DFT results

r2SCAN predicts that hexagonal YCu2Zn3 in P6/mmm has a product of resistivity and electron mean free path along the least favourable axis of 12.1 ×10⁻¹⁶ Ω m². r2SCAN gives W3Mo4Cr in P4/mmm a tungsten 5d occupation number per atom of 4.8, a centre of gravity of the occupied W 5d states with respect to the Fermi energy of -3.10 eV, a molybdenum 4d occupation number per atom of 5.2, a centre of gravity of the occupied Mo 4d states with respect to the Fermi energy of -3.01 eV, a chromium 3d occupation number per atom of 5.1 and a centre of gravity of the occupied Cr 3d states with respect to the Fermi energy of -2.23 eV. r²SCAN+U gives monoclinic K2MnCl4F2 in C2/m a density-of-states mass of conduction electrons of 8.2 m₀, an effective DOS N_c (T = 300 K) of 5.9e+20 cm^-3, an energy of the next same-spin conduction band above the lowest conduction band of 0.74 eV, a hole effective mass m_h* of 1.6 m₀, a hole density-of-states effective mass of 2.6 m₀ and a valence-band effective DOS at room temperature of 1.1e+20 cm^-3. r²SCAN+rVV10 predicts that orthorhombic K4Au2BiSb in Amm2 has a bulk modulus B_0 of 20 GPa.